First-principles data

With r²SCAN+rVV10, we obtain for the (10-14) surface of Tl2Se3 in R-3m a WF of 4.6 eV.

With r2SCAN, we obtain for orthorhombic CsAlSb$_{4}$(101) surface in Pnma a WF of 3.6 eV.

With r2SCAN, we obtain for cubic CoPt$_{3}$Al$_{4}$(211) surface in Im-3m a WF of 4.8 eV.

Calculations on triclinic Pd$_{13}$Si$_{2}$(212) surface in P-1 with r2SCAN yield a WF of 5.0 eV.

Calculations on cubic HfZrNi$_{6}$(110) surface in Fm-3m (no spin) with PBEsol yield a WF of 4.4 eV.

Calculations on tetragonal Y$_{2}$BiO(211) surface in P4/nmm with r2SCAN yield a WF of 2.9 eV.

Calculations on tetragonal FeRhAl$_{2}$(100) surface in I4/mmm with r2SCAN yield a WF of 4.8 eV.

With r2SCAN, we obtain for the (011) surface of Pa3O in Immm a WF of 3.3 eV.

With r2SCAN, we obtain for monoclinic Pd$_{5}$Tl$_{3}$(111) surface in C2/c a WF of 4.2 eV.

Calculations on cubic Zr$_{2}$CoRu(211) surface in Fm-3m with r2SCAN yield a WF of 3.5 eV.

Calculations on the (01-13) surface of Co3Ir2Ga4Al2 in P-3m1 (no spin) with PBEsol yield a WF of 4.8 eV.

With r2SCAN, we obtain for rhombohedral Cd$_{2}$Sn$_{5}$Te$_{8}$(0001) surface in R-3m a WF of 6.1 eV.